{"formula": "half-Heusler GeNiZr", "sg": "F-43m", "xc": "DFT-r2SCAN", "hydrostatic pressure coefficient of the energy gap [meV/GPa]": 7.6, "computed volume deformation potential of the band gap a_V [eV]": -1.13, "computed dE_g^dir/d ln V [eV]": 0.37, "bulk modulus −V(∂P/∂V) [GPa]": 150}